Computed values

transition-state theory on r2SCAN+rVV10 predicts that one Br atom on free-standing graphene with one N_4V_2 centre (a divacancy whose 4 rim atoms are N) (remark: not checked against measurements; the atom probably desorbs more easily than it passes; rough, by a factor of ten or more; no tunnelling) has a log10 of the rate constant in s⁻¹ for crossing the barrier through the sheet from the landing site at 25 °C of -47.1, a lg A for crossing the sheet from the landing state, 25 °C, A in s⁻¹ of 11.0, a log10 of the rate constant in s⁻¹ for crossing the barrier through the sheet from the landing site at 400 °C of -14.7 and a lg A for crossing the sheet from the landing state, 400 °C, A in s⁻¹ of 11.1.